First-principles data

* H/Si(111) at a coverage of one H on every top-layer Si atom, etch step (*Si)GeH2(OH) + H2O(g) → *SiH + GeH2(OH)2(g) (H2O breaking the last Ge-Si back bond), 1.15 nm² cell: HSE06-D3(BJ)//r2SCAN+rVV10 (remark: r2SCAN+rVV10 missed its lab check on barriers; the reference surface relaxed to a lower form) activation barrier (from the adsorbed state) 1.79 eV, transition-state energy (relative to the separated reactants) 1.45 eV, reverse barrier (from the adsorbed products) 1.36 eV
* alpha-cristobalite SiO₂ (101) surface, single silanol coverage 4.9 /nm², reaction O-AlCl2* + H → O-AlCl* + HCl (ligand's removal by a hydrogen atom; following O-H* + AlCl3 → O-AlCl2* + HCl; the grafted Al is bonded to one O and one OH of the surface), 1.63 nm² cell: ωB97M-V//r2SCAN+rVV10 (remark: not checked against measurements) activation barrier (from the adsorbed state) 1.21 eV, transition-state energy (relative to the separated reactants) 1.25 eV, reverse barrier (from the adsorbed products) 0.54 eV, overall barrier (largest rise from any state to a later one, desorption included) 1.25 eV